Computed values

| compound | space group | case | theory | remark | result |
|---|---|---|---|---|---|
| ZnN2H4Te | P21 | neutral H vacancy defect (site 4 of 4), simulation box of 32 atoms | PBEsol | - | total spin moment ms of the cell 1 μ_B |
| MgSn4ZnO6 | - | neutral Sn vacancy (site 1 of 4) in a sheet, 36-atom cell | vdW-DF2 | - | total spin moment ms of the cell 2 μ_B; max. atomic spin moment ms 0.252 μ_B |
| 15R-ZnS | R3m | Sb substituting for S (site 4 of 5), 20% Sb-doped | PBEsol | doubtful | total spin moment ms of the cell 0.306 μ_B; max. atomic spin moment ms 0.116 μ_B |
| 4H-PbI2 | P63mc | Bi substituting for Pb, 25% Bi | rev-vdW-DF2 | doubtful | total spin moment ms of the cell 0.153 μ_B; max. atomic spin moment ms 0.059 μ_B |